Computed values

Q: What does MACE-MPA-0 (machine-learned potential) give for the iron nickel boride Fe₃NiB₂ (Fmm2)?
A: The Voigt–Reuss–Hill shear modulus is 128.1 GPa, the Hill Young's modulus E_H is 322.7 GPa, the isotropic Poisson ratio (VRH) is 0.260, the longitudinal wave speed c_L in a polycrystal is 7.183 km/s, the S-wave velocity of the polycrystalline material is 4.091 km/s and the θ_D^el is 651.7 K.

Q: What does vdW-DF-cx give for a (001)-oriented film of Mo-Pt compound MoPt (approximately 10 Å in thickness, {10-10}-oriented in the parent hexagonal frame, silver in place of the outermost platinum)?
A: The electronic DOS in a window of about ±0.2 eV centered on the Fermi energy is 1.038 states/eV per atom.

Q: What does GGA-PBEsol give for NaAgClBr (R3m)?
A: The unit cell dimension a is 4.060 Å and the c is 19.14 Å.

Q: What does DFT-LDA give for a Ta-for-Ti substitution in hafnium titanium carbide HfTiC₂ (R3̄m) (1-in-7 replacement)?
A: The electronic DOS in a window of about ±0.4 eV centered on the Fermi energy is 0.169 states/eV per atom.

Q: What does r2SCAN+rVV10 give for a two-dimensional structure of molybdomenite (PbSeO₃) (1L) (remark: doubtful)?
A: The hole effective mass (harmonic mean over directions) is 2.051 m₀.

Q: What does HSE06@PBE give for a sheet of ZrSn2S6?
A: The calculated band gap is 1.97 eV.

Q: What does PBE+D3(BJ) give for a two-dimensional structure of Sb₄S₃Te₃ (Cm) (layer count 2)?
A: The average nearest-neighbor distance is 2.755 Å, the thickness d from the bottommost to the topmost atom is 17.24 Å and the average interlayer spacing is 9.770 Å.

Task: estimate the DFT-LDA result for Si₂CGe (Pmm2).
Answer: electronic DOS in a window of about ±0.4 eV centered on the Fermi energy 0.188 states/eV per atom

Q: What does GGA-PBEsol give for LuScSi₂O₇ (C2)?
A: The formation energy from the elements is -3.26 eV atom⁻¹.

Q: What does DFT-LDA give for a two-dimensional structure of HfSeTe (P3m1) (layer count 2)?
A: The cleaving energy is 0.25 J/m2.

Q: What does PBEsol+D3(BJ) give for CuZnSTe (R3m)?
A: The calculated band gap is 0.00 eV.

Task: estimate the PBE+D3(BJ) result for PtSSe (P2₁/m) (remark: doubtful).
Answer: electronic DOS in a window of about ±0.2 eV centered on the Fermi energy 0.165 states/eV per atom

Task: estimate the WC result for a two-dimensional structure of CdMnBr₂Cl₂ (remark: doubtful: it includes the strain energy of another functional's geometry).
Answer: mixing energy relative to isostructural CdMnCl₄ and CdMnBr₄ sheets 1.403 meV/atom

Task: estimate the GGA-PBEsol result for Sc2PdCdZn2 (Amm2).
Answer: formation energy from the elements -0.47 eV atom⁻¹

Task: estimate the GGA-PBEsol result for the yttrium indium oxide YIn₃O₆ (Pm).
Answer: formation energy from the elements -2.08 eV atom⁻¹

Q: What does GGA-PBE give for a Pb-for-Ba substitution in barium strontium indium oxide BaSrIn₂O₅ (Cc) (1-in-4 replacement) (remark: doubtful)?
A: The energy of substitution is 3.76 eV.